crystal	space group	case	theory	remark	result
zirconium mononitride	Fm-3m	Ir diffusion via vacancies, substitutional on the N site, paired with a N vacancy, chemical potentials limited by the elemental phases or spontaneous vacancy formation, competing compounds neglected	optB86b-vdW on r²SCAN geometries	the same calculation in r2SCAN missed its lab check; diffusion in real samples may be far faster	activation energy of diffusion with equilibrium vacancies (Zr-rich) 3.41 eV; activation energy of diffusion with equilibrium vacancies (N-rich) 6.23 eV
a regular Zr-O bond near the interface of amorphous ZrO2 on amorphous Al2O3	-	1.3 Å into the amorphous ZrO2 from interface 1, total charge 0, reaction: Zr-O + H2 → Zr-H + H-O	HSE06	one path at one site in one model; an end point may not be fully relaxed; more than one step, with one saddle converged; not checked against measurements	forward barrier 0.40 eV
amorphous indium zinc oxide with an atomic In:Zn ratio of 2:1	-	In atom (neighbours O at 2.05, 2.05, 2.13, 2.13 and 2.48 Å; nearest metal Zn at 3.21 Å; 3.12 Å from the defect) at interstitial H (charge +1; as a hydroxyl; nearest metals Zn at 2.3 Å, Zn at 2.4 Å, In at 2.7 Å, Zn at 2.9 Å and In at 2.9 Å)	r²SCAN	such values missed their lab check, which had only other elements; a learned potential made the glass	quadrupole coupling C_Q of ¹¹⁵In 205 MHz; field-gradient asymmetry η 0.78
α-In2Se3-type Al2Te3 bilayer with AbBcA BaCcB stacking and the fourfold-coordinated cations of both layers away from the interface	-	stacking written from the bottom layer up, anion sites capitalized	rev-vdW-DF2	not checked against measurements	electrostatic potential step (vacuum above minus below) 56.5 mV; interlayer shear mode of rigid layers 12.5 cm-1; interlayer breathing mode of rigid layers 21.2 cm-1; mean electrostatic potential at the upper layer's atoms minus the lower's 51.6 mV
niobium metal	Im-3m	bound vacancy–boron pair, B coordinated by 11 Nb	PBEsol on rescaled r²SCAN geometries	not checked against measurements	binding energy of interstitial B to the vacancy (positive if they attract, without zero-point energy) 1.66 eV; binding energy of interstitial B to the vacancy (positive if they attract, with zero-point energy from r2SCAN) 1.74 eV
amorphous multicomponent oxide with In, Ga and Zn cations in a mole ratio of 10:1:1	-	O atom (bonded to 4 In at 2.15 to 2.56 Å), non-defective cell, melt-quench realization 7	r²SCAN with semicore states	such values missed their lab check; a learned potential made the glass	quadrupole coupling C_Q of ¹⁷O 4.99 MHz
reactant complex of the gas-phase oxidative addition NbHCp2 + Si2H6 → NbH(SiH3)2Cp2	-	on the triplet surface	r²SCAN-D4//ωB97X-D3(BJ)	not checked against measurements	enthalpy at 298 K relative to the separated reactants -9.0 kJ/mol
vacancy-compensated Gd-doped HfO2 in the antipolar Pbca structure, 6.25% Gd on cation sites, 1.56% V_O on O sites	-	polar-phase (001) in-plane lattice, ε∥ = 0%, this phase in its lowest-energy epitaxial orientation, single quasirandom Hf30Gd2O63 supercell	PBEsol	not checked against measurements	shortest edge of the pseudocubic cell 5.036 Å; middle edge of the pseudocubic cell 5.066 Å; longest edge of the pseudocubic cell 5.247 Å
TiN	Fm-3m	B step (close-packed, with a triangular microfacet) on the Ti-ended (111) surface, unreconstructed, one layer high, from the vicinal (221) surface with terraces 8.6 Å wide, second lowest-energy edge termination in PBEsol at midway chemical potentials, whose least coordinated atom is Ti with 2 neighbours, with 0.33 fewer N atoms per period than the crystal and its terraces would have	PBEsol	-	lowering of the step energy by relaxation (per period) 178 meV; number of missing neighbours per period (within 2.53 Å, beyond the terraces') 2; step period 2.98 Å; step height 2.43 Å
gaseous ZrH(vinyl)3	-	name: hydridotrivinylzirconium	ωB97M-V without VV10//ωB97X-D3(BJ)	not checked against measurements	mean static electronic polarizability 17.4 Å³
Na2Si2O5 with an amorphous structure	-	one H2O molecule, at one cell's bottleneck, in a ring of 4 Na, 2 Si and 6 O atoms, centred 1.45 Å from the nearest atom of the undisturbed glass, closest contact H to O 1.53 Å	PBE0-D3(BJ) on r²SCAN+rVV10 geometries	not checked against measurements; a learned potential made the glass; bonds of the glass change; for the intact gas, which may also react with the glass; a lower path may be missing	barrier to permeation (highest point of the easiest path through the glass, relative to the free gas) -0.33 eV; barrier to diffusion (highest point of the easiest path through the glass, relative to the lowest site) 0.92 eV
gaseous Fe(CO)2(NO)2	-	name: dicarbonyldinitrosyliron	ωB97M-V//ωB97X-D3(BJ)	spin-contaminated	change in the cation's energy on relaxing from the neutral's geometry -0.44 eV
C diffusion along the Σ5 (001) twist grain boundary in bcc Mo	-	-	RPBE	the same calculation in r2SCAN missed its lab check	migration barrier of the interstitial C (along [310]) 1.81 eV; migration barrier of the interstitial C (along [-130]) 1.81 eV
clean, 2×1-reconstructed (001) face of silicon	-	band of the Ge-H stretch of GeH bonded to three Si (one mode per cell) at the reacting site after the step NH3(g) → NH2* + H* (at neighbouring atoms of two dimers in one row (bare Ge and bare Ge)), 2.4 nm² supercell	PBEsol	the product may have lower forms	mean length of the stretching bonds 1.540 Å
Ni3Al	Pm-3m	interstitial I, most stable site, I taken from HI with release of H2	PBEsol on rescaled r²SCAN geometries	not checked against measurements; run without spin, though r2SCAN would give the crystal moments; the lowest interstitial has a host atom off its site, which may take a high barrier to reach; in the undisturbed crystal it would dissolve less, bind to vacancies much more strongly and perhaps move faster; the small cell strains the interstitial, raising its energy	solution energy (without zero-point energy) 5.87 eV; solution energy (with zero-point energy from r2SCAN) 5.89 eV
InF3 surface with (01-12) orientation	-	top In atom (originally bonded to 6 F) carrying 2 CH3CN, surface unit cell of 1.17 nm²	r²SCAN+rVV10	a state may be metastable	Bader charge of the In atom 2.20 e; total Bader charge of the ligands 0.23 e; outward displacement of the In atom 0.09 Å; length of the In atom's shortest bond to the surface 2.05 Å; number of the In atom's remaining bonds to the surface 4